Crystal, Symmetry, Functional, Temperature coefficient of resistivity at room temperature [% per K], ρ(77 K) [uOhm cm], Resistivity of a 8 nm nanowire along the most favorable of the three axes at room temperature [uOhm cm], Electronic mean free path λ at room temperature weighted by contribution to the current [nm], Drude relaxation time at room temperature [fs], Carrier thermal conductivity at room temperature according to the Wiedemann–Franz law [W/m-K]
hexagonal Al9 Fe1 Mg3 Si5, "P-62m, #189", r2SCAN, 0.39, 6.3, 79, 6.6, 10, 15
tetragonal Ca1 Ge2 Pd2, "I4/mmm, #139", r2SCAN, 0.35, 4.7, 29, 5.2, 6.8, 31
tetragonal Ta1 W3, "P4/mmm, #123", r2SCAN, 0.37, 0.56, 18, 28, 26, 180
tetragonal Ca1 P1 Pt3, "P4/nmm, #129", PBEsol+SOC, 0.35, 14, 65, 3.5, 6.0, 11
tetragonal Cu1 Ga3 La1, "I4mm, #107", r2SCAN, 0.35, 3.6, 40, 9.7, 11, 37
Mo2C, Pnnm, r2SCAN, 0.40, 2.7, 22, 3.7, 6.0, 33
hexagonal Ag4 Ba1 Mg6, "P-6m2, #187", r2SCAN, 0.35, 4.2, 24, 6.7, 10, 32
L12 VIr3, -, r2SCAN, 0.37, 1.6, 25, 11, 14, 67
LaPd2Ge2, I4/mmm, r2SCAN, 0.34, 6.0, 25, 4.9, 6.4, 26
orthorhombic Al4 Ni2 Sc1 Zr1, "Amm2, #38", r2SCAN, 0.38, 2.2, 24, 15, 24, 40
trigonal platinum monoboride, "P-3m1, #164", PBEsol+SOC, 0.38, 3.3, 49, 30, 42, 42
TiP-type zirconium monoarsenide, "P63/mmc, #194", r2SCAN, 0.37, 5.2, 55, 7.7, 15, 20
tetragonal As1 Ni1 Rh1, "P4/nmm, #129", r2SCAN, 0.36, 2.3, 51, 22, 33, 54
L12 HfAl3, Pm-3m, PBEsol+SOC, 0.38, 1.0, 19, 11, 12, 89
tetragonal Se2 Ta5, "I4/mmm, #139", r2SCAN, 0.35, 11, 52, 3.1, 6.4, 12
half-Heusler CaAuBi, -, r2SCAN, 0.35, 7.6, 160, 28, 45, 20
tetragonal N5 Y4 Zr1, "I4/m, #87", r2SCAN, 0.46, 1.6, 43, 11, 13, 32
hexagonal Mg4 Pt1 Rh1 Si2, "P-6m2, #187", PBEsol+SOC, 0.39, 1.0, 15, 24, 27, 91
tetragonal Co1 Ga5 Ti1, "P4/mmm, #123", r2SCAN, 0.36, 2.9, 28, 7.9, 11, 38
cubic Dy4 Sb3, "I-43d, #220", r2SCAN, 0.34, 26, 140, 2.0, 6.9, 6.0
tetragonal Ca1 Zn4, "I4/mmm, #139", r2SCAN, 0.35, 2.4, 21, 7.5, 7.3, 60
rhombohedral Au1 Ge4 Ni2, "R-3m, #166", PBEsol+SOC, 0.35, 2.5, 22, 9.3, 11, 53
orthorhombic Ca1 Sn1, "Cmcm, #63", PBEsol+SOC, 0.35, 7.8, 51, 7.5, 13, 18
Sc6SiS5, C2/m, r2SCAN, 0.38, 2.6, 42, 6.1, 9.5, 31
rhombohedral Sc2 Si1 Te1, "R-3m, #166", PBEsol+SOC, 0.39, 2.1, 57, 20, 32, 39
L1₀-ordered AgAu, -, PBEsol+SOC, 0.35, 0.54, 15, 39, 29, 280
hexagonal Ge1 Os1 Sc1, "P-62m, #189", r2SCAN, 0.36, 14, 41, 4.2, 8.1, 7.9
orthorhombic Al5 La1 Ni2, "Immm, #71", r2SCAN, 0.38, 1.5, 26, 15, 18, 64
hexagonal B4 Hf1 Ti1, "P6/mmm, #191", r2SCAN, 0.53, 0.31, 26, 40, 48, 120
L12 TiRh3, -, r2SCAN, 0.37, 1.6, 21, 7.1, 11, 61
orthorhombic C1 Si1 Ti3, "Cmcm, #63", r2SCAN, 0.43, 2.2, 20, 4.6, 12, 26
orthorhombic La3 Sn7, "Cmmm, #65", PBEsol+SOC, 0.34, 12, 60, 4.1, 6.9, 13